DFT results

Ba4AsSe2 (space group Cmcm), As-site Al (Al_As), 25% Al
functional: r2SCAN
lattice constant a: 4.680 Å
lattice constant b: 15.29 Å
lattice constant c: 15.71 Å
mean distance from the doped site to its 6 nearest neighbours: 3.550 Å
change in volume per atom: 2.207 %

orthorhombic SrCuO2, Cu-site Sb (Sb_Cu), 1 in 8
functional: r2SCAN
lattice constant a: 3.629 Å
lattice constant b: 16.27 Å
lattice constant c: 3.974 Å
mean distance from the doped site to its 4 nearest neighbours: 2.045 Å
change in volume per atom: 2.901 %

Sc16Se15N (space group Im-3m)
functional: r2SCAN
lattice constant a: 10.85 Å

ordered Mg0.25Cd0.25Zn0.5O (space group I-4m2), Cd-site Hg (Hg_Cd), 1 in 5
functional: r2SCAN
lattice constant a: 4.437 Å
lattice constant c: 8.690 Å
mean distance from the doped site to its 6 nearest neighbours: 2.301 Å
change in volume per atom: 0.831 %

MnFe2Pd2Ni7 (space group P-4m2)
functional: r2SCAN
lattice constant a: 3.616 Å
lattice constant c: 10.84 Å

Rh3Co7 (space group P-6m2)
functional: PBEsol
lattice constant a: 2.571 Å
lattice constant c: 20.29 Å

ordered In0.75Ga0.25Se0.75S0.25, sheet
functional: HSE06
lattice constant a: 3.930 Å
lattice constant b: 13.61 Å
height between the outermost atoms: 5.437 Å

Ti3Rh2Pt2 (space group C2/m)
functional: r2SCAN
lattice constant a: 8.536 Å
lattice constant b: 3.891 Å
lattice constant c: 6.541 Å

Sn5HgSe6 (space group C2/m)
functional: r2SCAN
lattice constant a: 7.317 Å
lattice constant b: 12.64 Å
lattice constant c: 7.307 Å

ordered InSe0.75S0.25, Se-site Cl (Cl_Se) (site 3 of 3) in a sheet, 1 in 12
functional: r2SCAN
lattice constant a: 4.002 Å
lattice constant b: 6.967 Å
height between the outermost atoms: 5.396 Å
mean distance from the doped site to its 3 nearest neighbours: 2.722 Å
change in area per atom: 0.782 %

BiTaO4 (space group P-1), Bi-site Mg (Mg_Bi) (site 1 of 2), 1 in 4
functional: HSE06
lattice constant a: 5.384 Å
lattice constant b: 7.674 Å
lattice constant c: 7.618 Å
mean distance from the doped site to its 7 nearest neighbours: 2.347 Å
change in volume per atom: -5.784 %

HfPd9Zn2 (space group P4/mmm), Pd-site In (In_Pd) (site 2 of 4), 1 in 36
functional: r2SCAN
lattice constant a: 3.932 Å
lattice constant c: 11.72 Å
mean distance from the doped site to its 12 nearest neighbours: 2.786 Å
change in volume per atom: 0.699 %

RhCo2 (space group Fd-3m), Rh-site Ir (Ir_Rh), 1 in 8
functional: PBEsol
lattice constant a: 6.560 Å
mean distance from the doped site to its 16 nearest neighbours: 2.747 Å
change in volume per atom: 0.036 %

ordered CoGa0.25Al0.75 (space group Pmmm), Al-site Ge (Ge_Al) (site 2 of 2), 1 in 12
functional: r2SCAN
lattice constant a: 2.836 Å
lattice constant b: 3.999 Å
lattice constant c: 7.995 Å
mean distance from the doped site to its 8 nearest neighbours: 2.422 Å
change in volume per atom: 0.180 %

Y3AlO (space group Pm-3m), Y-site Ta (Ta_Y), 1 in 24
functional: r2SCAN
lattice constant a: 4.702 Å
mean distance from the doped site to its 2 nearest neighbours: 2.309 Å
change in volume per atom: -1.062 %

W3ReSe4Te4 (space group Imm2)
functional: rVV10
lattice constant a: 3.434 Å
lattice constant b: 27.79 Å
lattice constant c: 6.062 Å

Sc6Si2Te3Se (space group P-1)
functional: r2SCAN
lattice constant a: 3.985 Å
lattice constant b: 8.123 Å
lattice constant c: 9.039 Å

HfSi2 (space group C2/c), Hf-site Ag (Ag_Hf), 1 in 10
functional: r2SCAN
lattice constant a: 3.659 Å
lattice constant b: 14.77 Å
lattice constant c: 3.641 Å
mean distance from the doped site to its 10 nearest neighbours: 2.842 Å
change in volume per atom: 1.295 %

Ir, substitutional Cr dopant (Cr_Ir), 1 in 27
functional: r2SCAN
lattice constant a: 3.835 Å
mean distance from the doped site to its 12 nearest neighbours: 2.667 Å
change in volume per atom: -0.701 %

HgBa2CuO4 (space group P4/mmm)
functional: r2SCAN
lattice constant a: 3.886 Å
lattice constant c: 9.663 Å
density: 6.859 g/cm³
mean distance to the nearest neighbour: 2.156 Å
mean distance from Hg to its 2 nearest neighbours: 1.997 Å
experiment: a = 3.878, c = 9.507 Å

CoNi2Cu3 (space group Pm)
functional: PBEsol
lattice constant a: 4.292 Å
lattice constant b: 2.476 Å
lattice constant c: 6.107 Å
density: 9.389 g/cm³
mean distance to the nearest neighbour: 2.447 Å
mean distance from Co to its 12 nearest neighbours: 2.475 Å

zinc-blende BP (space group F-43m), B-site Pt (Pt_B), 1 in 27
functional: r2SCAN
lattice constant a: 4.571 Å
mean distance from the doped site to its 4 nearest neighbours: 2.214 Å
change in volume per atom: 2.317 %

Pd5Au2Ag (space group Pbam)
functional: r2SCAN
lattice constant a: 5.641 Å
lattice constant b: 11.29 Å
lattice constant c: 3.973 Å

ordered In0.4Al0.6N (space group C2)
functional: r2SCAN
lattice constant a: 10.21 Å
lattice constant b: 4.627 Å
lattice constant c: 7.241 Å

Pt5Ni3 (space group P4/mmm)
functional: PBEsol
lattice constant a: 2.707 Å
lattice constant c: 14.63 Å

Pd8Zn2P (space group P4/mmm)
functional: r2SCAN
lattice constant a: 3.879 Å
lattice constant c: 10.72 Å

ordered Hf0.375Zr0.625N (space group P-1), N-site C (C_N) (site 2 of 4), 1 in 16
functional: r2SCAN
lattice constant a: 3.233 Å
lattice constant b: 5.610 Å
lattice constant c: 10.70 Å
mean distance from the doped site to its 6 nearest neighbours: 2.271 Å
change in volume per atom: 0.487 %

Ga4NPAs2 (space group Pmm2)
functional: r2SCAN
lattice constant a: 3.770 Å
lattice constant b: 7.585 Å
lattice constant c: 5.272 Å

Ru2Ir2CuAl3 (space group R-3m)
functional: r2SCAN
lattice constant a: 4.210 Å
lattice constant c: 20.59 Å
density: 11.52 g/cm³
mean distance to the nearest neighbour: 2.556 Å
shortest distance between two atoms: 2.538 Å

MoRu4Co3 (space group Cmm2)
functional: r2SCAN
lattice constant a: 5.329 Å
lattice constant b: 8.310 Å
lattice constant c: 4.606 Å

Hf2ZrC2N (space group P3m1), C-site B (B_C) (next to 6 Hf), 5.56% B
functional: r2SCAN
lattice constant a: 3.277 Å
lattice constant c: 8.026 Å
mean distance from the doped site to its 6 nearest neighbours: 2.324 Å
change in volume per atom: 0.404 %

TiMo3Se2Te6 (space group P3m1)
functional: r²SCAN+rVV10
lattice constant a: 3.532 Å
lattice constant c: 27.68 Å